DFT results

CsNa₂RhCl₆ [R3̄], external pressure of 2 GPa
functional: HSE06
calculated minimum vertical band gap: 3.775 eV

PbCd₃S₄ [Cm], (100) in-plane biaxial strain of +3%
functional: r2SCANh
calculated minimum vertical band gap: 2.640 eV

Rb₂CdF₄ [I4/mmm], (001) in-plane biaxial strain of +1.6%
functional: r2SCAN+D3(BJ)-ATM
calculated minimum vertical band gap: 5.641 eV

wurtzite-stannite ZnCu₂SiS₄
functional: HSE06
calculated minimum vertical band gap: 2.654 eV
experimental value: smallest direct gap = 3.39 eV (wurtz-stannite, single crystal, E perpendicular to c, extrapolated to 0 K, piezoreflectance)

SrPbSO₆ [P312], cell parameters taken from SrGeSO₆
functional: HSE06
calculated minimum vertical band gap: 4.642 eV

ScInN2 [R-3m]
functional: DD-RSH-CAM
calculated minimum vertical band gap: 3.534 eV

CaV₂O₆ [C2/m], (001) in-plane biaxial strain of -1.5%
functional: HSE06
calculated minimum vertical band gap: 4.551 eV

ScSbO4 [Cmmm], -1.6% uniaxial strain along [010]
functional: PBEsol
calculated minimum vertical band gap: 1.509 eV

ordered Sn₀.₆Ge₀.₄S₂ [P3̄m1], (0001) in-plane biaxial strain of -0.8%
functional: HSE06
calculated minimum vertical band gap: 1.850 eV

Na₂TlSbSe₄ [I4̄2m]
functional: LDA
calculated minimum vertical band gap: 1.493 eV

SiSSe [Cmmm], external pressure of 2 GPa
functional: r2SCAN+D3(BJ)
calculated minimum vertical band gap: 2.530 eV

Rb₆OTe₂ [Fm3̄m]
functional: DD-r2SCANH
calculated minimum vertical band gap: 3.082 eV

thortveitite-type Sc₂Ge₂O₇, +3% (100) biaxial strain, out-of-plane dimension fixed
functional: HSE06
calculated minimum vertical band gap: 5.924 eV

MgTiO₃ [R32]
functional: HSE06
calculated minimum vertical band gap: 3.705 eV
experimental value: MgTiO3 (R-3): band gap = 3.7 eV (298 K)

NaCaP [F4̄3m]
functional: r2SCAN50
calculated minimum vertical band gap: 4.954 eV

AlSiS [R3̄m]
functional: r2SCAN+rVV10
calculated minimum vertical band gap: 1.911 eV

AgIn4AlTe8 [P-42m]
functional: HSE06
calculated minimum vertical band gap: 1.218 eV

HfGe2TiO8 [Cmmm]
functional: PBEsol
calculated minimum vertical band gap: 1.393 eV

TiIrMgAl [F4̄3m], cell parameters taken from TiIrZnAl
functional: evGW@r2SCAN
calculated minimum vertical band gap: 1.778 eV

CuAu-ordered CuInS₂ [P4̄m2]
functional: GW (G0W0@HSE06)
calculated minimum vertical band gap: 0.940 eV
experimental value: CuInS2 (chalcopyrite, I-42d): band gap = 1.5 eV

ordered In₀.₇₅Al₀.₂₅P₀.₅Sb₀.₅ [P3m1], cell parameters taken from Ga₃AlP₂Sb₂
functional: HSE06
calculated minimum vertical band gap: 0.354 eV

B₆P₂AsSb₃ [P3m1], (101̄0) in-plane biaxial strain of -2.4%
functional: HSE06
calculated minimum vertical band gap: 0.937 eV
ΔE vs. the undeformed cell: 19.82 meV atom⁻¹
mean in-plane stress σ_∥ (positive = tensile): -9.358 GPa

ordered Mg₀.₄Zn₀.₆S [R3m]
functional: r2SCAN+D3(BJ)
calculated minimum vertical band gap: 3.008 eV

Ba₂BiInS₅ [Cmc2₁]
functional: r2SCAN
calculated minimum vertical band gap: 2.249 eV